Calculated properties

Crystal & Space group & Case & Theory & Remark & Surface energy per unit area [J m-2] \\
\hline
AlPtSc & Pnma, #62 & (001)-oriented surface, film thickness 3.8 Å & r2SCAN+SOC & doubtful: it includes the strain energy of another functional's geometry & 1.57 \\